DFT results

With r²SCAN+rVV10//rev-vdW-DF2, we obtain for the surface reaction Al(CH3)3(a) → Al(CH3)2(a) + CH3(a) on Al-terminated Al3Ta(110) with Ta preadsorbed at 17.9 atoms nm⁻² (1.4 nm² cell) (remark: this method puts whole depositions too far uphill; an adsorbed state may be short-lived; it may split as it lands) a reaction energy for separately adsorbed reactants and products of -1.07 eV.
With RPBE//rev-vdW-DF2, we obtain for BH3* + F* → BH2* + HF* on Mo(321) predosed to 10.8 F per nm² (1.11 nm² cell) (remark: not checked against measurements; the layer rearranges into a higher form than its reference, and a lower one may exist) a reaction energy for separately adsorbed reactants and products of 0.28 eV.
Calculations on the reaction Al(EtCp)I2* → Al(EtCp)I* + I* on Al-terminated Ni2Al3(10-11) with RPBE//rev-vdW-DF2 (remark: this method puts whole depositions too far uphill; an adsorbate's ring lies on the surface, and has nearly left its metal) yield a reaction energy for separately adsorbed reactants and products of -0.44 eV.
With rev-vdW-DF2, we obtain for the reaction Si3H8* → SiH3SiH2* + SiH3* on Ni/Si-terminated NiSi(111) precovered with 1.9 Me-amd per nm² (1.54 nm² cell, Me-amd: N,N'-dimethylacetamidinate) (remark: not checked against measurements; the layer rearranges into a higher form than its reference, and a lower one may exist; an adsorbed state may be short-lived; it may split as it lands; the search may have missed a lower arrangement of the layer) a reaction energy for separately adsorbed reactants and products of -1.29 eV.